Computed values

amorphous InGaZnO4, O atom (neighbours Ga at 1.82 Å (which has 4 O), Ga at 1.84 Å (4 O), Zn at 2.05 Å (6 O); 2.88 Å from the defect) at an O vacancy (charge 0; the missing O was bonded to 2 Ga and 1 Zn; nearest metals Ga at 1.1 Å, Zn at 2.1 Å, Ga at 2.8 Å, Ga at 3.0 Å and Ga at 3.2 Å), 1 eV broadening, energy scale calibrated to ZnO's measured peak by LAK with a full core hole on r2SCAN geometries (remark: such values missed their lab check; a learned potential made the glass) => O K-edge absorption threshold (taken at a cross-section of 0.25 Mb) 532.20 eV, intensity-weighted mean energy of the O K-edge absorption (528–548 eV) 538.67 eV, location of the 1st of 4 maxima in the O K-edge absorption cross-section 533.7 eV, O K-edge absorption peak energy (2nd of 4 peaks) 535.7 eV, O K-edge XAS peak energy E$_{peak}$ (3rd of 4) 537.1 eV, energy position of peak 4 of 4 in the O K-edge X-ray absorption near-edge structure 540.5 eV
amorphous InGaZnO_x (In/Ga/Zn molar ratio 1/1/2), O atom (neighbours Ga at 1.82 Å (which has 4 O), Zn at 1.94 Å (4 O), In at 2.19 Å (5 O)), defect-free melt-quenched model 3, after rearrangement to a lower-energy configuration, 1 eV broadening, energies calibrated against the measured peak of ZnO by r2SCAN with half a core hole (remark: such values missed their lab check; a learned potential made the glass) => O K-edge absorption threshold (taken at a cross-section of 0.25 Mb) 532.22 eV, intensity-weighted mean energy of the O K-edge absorption (528–548 eV) 538.52 eV, location of the 1st of 3 maxima in the O K-edge absorption cross-section 534.5 eV, O K-edge absorption peak energy (2nd of 3 peaks) 536.2 eV, O K-edge XAS peak energy E$_{peak}$ (3rd of 3) 537.7 eV
amorphous In-Ga oxide (In:Ga = 3:1), O atom (neighbours Ga at 1.84 Å (which has 4 O), In at 2.10 Å (6 O), In at 2.17 Å (6 O); 2.51 Å from the defect) at an O vacancy (charge 0; the missing O was bonded to 1 In and 2 Ga; nearest metals Ga at 1.5 Å, In at 1.9 Å, Ga at 2.4 Å, Ga at 2.7 Å and Ga at 3.5 Å), 1 eV broadening, energy scale calibrated to ZnO's measured peak by LAK with a full core hole on r2SCAN geometries (remark: such values missed their lab check; a learned potential made the glass) => O K-edge absorption threshold (taken at a cross-section of 0.25 Mb) 531.15 eV, intensity-weighted mean energy of the O K-edge absorption (528–548 eV) 538.97 eV, location of the 1st of 5 maxima in the O K-edge absorption cross-section 532.3 eV, O K-edge absorption peak energy (2nd of 5 peaks) 536.3 eV, O K-edge XAS peak energy E$_{peak}$ (3rd of 5) 538.5 eV, energy position of peak 4 of 5 in the O K-edge X-ray absorption near-edge structure 542.4 eV
amorphous InGaZnO_x (In/Ga/Zn molar ratio 1/3/6), O atom (of a hydroxyl; neighbours Zn at 2.03 Å (which has 4 O), Zn at 2.11 Å (5 O), In at 2.28 Å (5 O); H at 1.002 Å; 1.0 Å from the defect) at interstitial H (charge +1; as a hydroxyl; nearest metals Zn at 2.4 Å, Zn at 2.5 Å, Zn at 2.7 Å, Ga at 2.9 Å and In at 2.9 Å), broadened by 1 eV, energy scale aligned to the experimental peak of ZnO by r2SCAN with half a core hole (remark: such values missed their lab check; a learned potential made the glass) => O K-edge absorption threshold (taken at a cross-section of 0.25 Mb) 533.58 eV, intensity-weighted mean energy of the O K-edge absorption (528–548 eV) 539.78 eV, O K-edge absorption peak energy (single peak) 539.8 eV
amorphous InGaZnO_x (In/Ga/Zn molar ratio 3/1/1), O atom (neighbours In at 2.06 Å (which has 7 O), In at 2.09 Å (6 O), In at 2.15 Å (5 O)), melt-quench model no. 1, without defects, 1 eV smearing, energy calibration from the experimental ZnO peak position by r2SCAN with a full core hole (remark: such values missed their lab check; a learned potential made the glass) => O K-edge absorption threshold (taken at a cross-section of 0.25 Mb) 531.01 eV, intensity-weighted mean energy of the O K-edge absorption (528–548 eV) 538.28 eV, location of the 1st of 3 maxima in the O K-edge absorption cross-section 532.9 eV, O K-edge absorption peak energy (2nd of 3 peaks) 537.9 eV, O K-edge XAS peak energy E$_{peak}$ (3rd of 3) 540.5 eV
amorphous InGaZnO_x (In/Ga/Zn molar ratio 4/1/1), O atom (neighbours In at 2.10 Å (which has 5 O), In at 2.19 Å (6 O), In at 2.27 Å (6 O), In at 2.33 Å (6 O)), melt-quench model no. 2, without defects, 1 eV smearing, energy calibration from the experimental ZnO peak position by LAK with a full core hole on r2SCAN geometries (remark: such values missed their lab check; a learned potential made the glass) => O K-edge absorption threshold (taken at a cross-section of 0.25 Mb) 531.34 eV, intensity-weighted mean energy of the O K-edge absorption (528–548 eV) 538.14 eV, location of the 1st of 2 maxima in the O K-edge absorption cross-section 533.3 eV, O K-edge absorption peak energy (2nd of 2 peaks) 538.7 eV
a-In-Zn-O (cation ratio In:Zn = 1:1), O atom (neighbours In at 2.07 Å (which has 5 O), Zn at 2.12 Å (4 O), In at 2.21 Å (6 O), In at 2.55 Å (5 O); 2.93 Å from the defect) at an O vacancy (charge +2; the missing O was bonded to 3 In; nearest metals In at 1.9 Å, In at 2.1 Å, In at 2.6 Å, Zn at 2.9 Å and Zn at 3.3 Å), broadened by 1 eV, energy scale aligned to the experimental peak of ZnO by r2SCAN with a full core hole (remark: such values missed their lab check; a learned potential made the glass) => O K-edge absorption threshold (taken at a cross-section of 0.25 Mb) 530.99 eV, intensity-weighted mean energy of the O K-edge absorption (528–548 eV) 537.86 eV, location of the 1st of 2 maxima in the O K-edge absorption cross-section 533.9 eV, O K-edge absorption peak energy (2nd of 2 peaks) 536.6 eV
amorphous InGaZnO_x (In/Ga/Zn molar ratio 1/3/2), O atom (neighbours Ga at 1.82 Å (which has 4 O), Ga at 1.91 Å (6 O), Zn at 2.00 Å (5 O)), melt-quench model no. 1, without defects, 1 eV smearing, energy calibration from the experimental ZnO peak position by LAK with a full core hole on r2SCAN geometries (remark: such values missed their lab check; a learned potential made the glass) => O K-edge absorption threshold (taken at a cross-section of 0.25 Mb) 532.22 eV, intensity-weighted mean energy of the O K-edge absorption (528–548 eV) 538.85 eV, location of the 1st of 2 maxima in the O K-edge absorption cross-section 535.2 eV, O K-edge absorption peak energy (2nd of 2 peaks) 542.2 eV
a-In-Ga-O (cation ratio In:Ga = 1:1), O atom (neighbours Ga at 1.84 Å (which has 4 O), Ga at 1.85 Å (4 O), In at 2.12 Å (6 O)), melt-quench model no. 1, without defects, 1 eV smearing, energy calibration from the experimental ZnO peak position by LAK with a full core hole on r2SCAN geometries (remark: such values missed their lab check; a learned potential made the glass) => O K-edge absorption threshold (taken at a cross-section of 0.25 Mb) 532.32 eV, intensity-weighted mean energy of the O K-edge absorption (528–548 eV) 539.01 eV, location of the 1st of 3 maxima in the O K-edge absorption cross-section 534.0 eV, O K-edge absorption peak energy (2nd of 3 peaks) 536.3 eV, O K-edge XAS peak energy E$_{peak}$ (3rd of 3) 538.7 eV
amorphous InGaZnO_x (In/Ga/Zn molar ratio 5/1/6), O atom (neighbours Zn at 1.94 Å (which has 4 O), Zn at 2.01 Å (5 O), Zn at 2.04 Å (4 O), In at 2.05 Å (4 O)), melt-quench model no. 4, without defects, 1 eV smearing, energy calibration from the experimental ZnO peak position by r2SCAN with a full core hole (remark: such values missed their lab check; a learned potential made the glass) => O K-edge absorption threshold (taken at a cross-section of 0.25 Mb) 531.72 eV, intensity-weighted mean energy of the O K-edge absorption (528–548 eV) 538.69 eV, location of the 1st of 3 maxima in the O K-edge absorption cross-section 535.4 eV, O K-edge absorption peak energy (2nd of 3 peaks) 540.4 eV, O K-edge XAS peak energy E$_{peak}$ (3rd of 3) 547.1 eV
In$_2$O$_3$ with an amorphous structure, O atom (neighbours In at 2.04 Å (which has 5 O), In at 2.24 Å (5 O), In at 2.26 Å (6 O), In at 2.29 Å (7 O); 2.7 Å from the defect) at an O vacancy (charge 0; the missing O was bonded to 4 In; nearest metals In at 1.6 Å, In at 1.8 Å, In at 2.4 Å, In at 2.5 Å and In at 3.7 Å), broadened by 1 eV, energy scale aligned to the experimental peak of ZnO by r2SCAN with a full core hole (remark: such values missed their lab check; a learned potential made the glass) => O K-edge absorption threshold (taken at a cross-section of 0.25 Mb) 531.08 eV, intensity-weighted mean energy of the O K-edge absorption (528–548 eV) 538.41 eV, location of the 1st of 4 maxima in the O K-edge absorption cross-section 533.3 eV, O K-edge absorption peak energy (2nd of 4 peaks) 538.1 eV, O K-edge XAS peak energy E$_{peak}$ (3rd of 4) 540.0 eV, energy position of peak 4 of 4 in the O K-edge X-ray absorption near-edge structure 545.4 eV
amorphous InGaZnO_x (In/Ga/Zn molar ratio 2/1/2), O atom (neighbours Ga at 1.87 Å (which has 5 O), Zn at 1.97 Å (4 O), In at 2.23 Å (5 O), In at 2.31 Å (6 O); 2.96 Å from the defect) at an O vacancy (charge 0; the missing O was bonded to 2 In and 2 Zn; nearest metals Zn at 1.6 Å, Zn at 1.7 Å, In at 1.9 Å, In at 2.6 Å and Ga at 3.4 Å), broadened by 1 eV, energy scale aligned to the experimental peak of ZnO by LAK with a full core hole on r2SCAN geometries (remark: such values missed their lab check; a learned potential made the glass) => O K-edge absorption threshold (taken at a cross-section of 0.25 Mb) 532.19 eV, intensity-weighted mean energy of the O K-edge absorption (528–548 eV) 538.52 eV, location of the 1st of 2 maxima in the O K-edge absorption cross-section 535.3 eV, O K-edge absorption peak energy (2nd of 2 peaks) 538.1 eV